We ran HSE on Ni2AuIn2(100) (space group P4/mbm, No. 127) (3.4 Å film) (remark: doubtful: it includes the strain energy of another functional's geometry) and found that its surface energy γ is 1.29 J/m^2.
We ran GGA-PBEsol on InAlPAs(010) (space group Cm, No. 8) (8.2 Å film) and found that its surface energy γ is 0.71 J/m^2.
When Ir4Sb4TeS3 (space group R3) is calculated with MACE-MPA-0+D3(BJ) (machine-learned potential), the formation enthalpy is -0.53 eV per atom.
We ran r²SCAN on the (100) surface of Cd2SnGeP4 (space group I-4) (14.5 Å film) and found that its electron affinity χ is 4.06 eV.
We ran r²SCAN on a Sb-for-Ag substitution in chalcopyrite AgAlS2 (1 in 10) and found that its theoretical largest spacing between adjacent energy levels near the Fermi level is 1.291 eV and its theoretical occupied-unoccupied gap is 1.291 eV. When undoped AgAlS2 (chalcopyrite, I-42d) is measured, the band gap is 3.13 eV.
When Pb6STe2Se3 (space group C2/m, No. 12) is calculated with r²SCAN (remark: doubtful), the effective mass of electrons is 0.15 m₀.
We ran HSE on the neutral Cd vacancy in ordered Cd0.25Zn0.75O (space group P2_1, No. 4) (32-atom cell, from the pure elements) (remark: doubtful: it includes the strain energy of another functional's geometry) and found that its formation energy E_f is 5.50 eV.
We ran r2SCAN+SOC on a neutral Te vacancy (6-fold site) in Ba2Bi2O2Te3 (space group C2/m) (27-atom cell, from the pure elements) (remark: doubtful: it includes the strain energy of another functional's geometry) and found that its formation energy E_f is 1.83 eV.
We ran GGA-PBEsol on Ge substituting for Ir in A15 V3Ir (space group Pm-3n) (1 in 8) and found that its ΔE_sub is 0.59 eV.
We ran r2SCAN+rVV10 on CsPb2Cl5(100) (space group Immm, No. 71) (10.8 Å film) and found that its electron affinity χ is 2.83 eV.
When VWTaC3(11-20) (space group P3m1, No. 156) (9.2 Å film) is calculated with rev-vdW-DF2, the vacuum work function is 4.59 eV.
We ran r²SCAN on a Fe-for-Cu substitution in delafossite ScCuO2 (space group R-3m, No. 166) (1 in 7) and found that its a is 3.217 angstrom, its unit cell dimension c is 17.05 angstrom, its average bond length at the dopant site (2 nearest neighbors) is 1.832 angstrom and its volume change per atom is 0.206 %.
We ran GGA-PBEsol on a neutral W-on-Ta antisite defect in TaW4 (space group I4/m, No. 87) (25-atom cell) and found that its electronic DOS in a window of about ±0.4 eV centered on the Fermi energy is 0.393 states/eV per atom.
We ran optB88-vdW on the neutral Ge vacancy in Y3PtAl3Ge2 (space group P-62m, No. 189) (27-atom cell, from the pure elements) (remark: doubtful: it includes the strain energy of another functional's geometry) and found that its formation energy E_f is 1.88 eV.
When a C-for-N substitution in Ti3TaN (space group Pm-3m, No. 221) (1 in 8) is calculated with AM05, the electronic DOS in a window of about ±0.4 eV centered on the Fermi energy is 0.701 states/eV per atom.
When the neutral Ca vacancy in Ca2Pt3AlGe4 (space group P-4m2, No. 115) (30-atom cell, from the pure elements) is calculated with r²SCAN (remark: doubtful), the formation energy E_f is 3.71 eV.
We ran r²SCAN on InGa5Al2P8 (space group Pm) and found that its a is 6.758 angstrom, its unit-cell parameter b is 3.899 angstrom and its unit cell dimension c is 12.94 angstrom.
When a (311) film of Ag (about 10 Å thick, with Pd for the outermost Ag) is calculated with GGA-PBEsol, the electronic DOS in a window of about ±0.2 eV centered on the Fermi energy is 0.382 states/eV per atom.
We ran HSE on a (10-11)-cut slab of LaZn2As2 (about 10 Å thick (on the ordered crystal's own axes), with Mg for the outermost Zn) and found that its theoretical band gap is 0.00 eV.
We ran HISS on the (100) surface of VRh2Pt (space group Ama2) (6.5 Å film) (remark: doubtful: it includes the strain energy of another functional's geometry) and found that its surface energy γ is 2.36 J/m^2.
When Ta2Fe7NiRh2 (space group Pm, No. 6) (far pair) is calculated with GGA-PBEsol, the electronic DOS in a window of about ±0.4 eV centered on the Fermi energy is 1.047 states/eV per atom, the spin polarization around the Fermi energy is -4.90 %, the cell spin magnetic moment is 23.85 μ_B, the largest atomic spin magnetic moment is 1.811 μ_B and the defect–defect interaction energy (negative if attractive) is 0.029 eV.
When Ni3AgAl4 (space group R3m, No. 160) is calculated with GGA-PBEsol, the theoretical band gap is 0.00 eV.
We ran SevenNet-0 (machine-learned potential) on neutral interstitial Mg in MgYZn4 (space group P6/mmm, No. 191) (36-atom cell, from the pure elements) and found that its formation energy E_f is 0.58 eV.
When the (11-20) surface of HgZn3Se4 (space group P3m1) (10.1 Å film) is calculated with HSE, the theoretical minimum direct energy gap is 2.136 eV.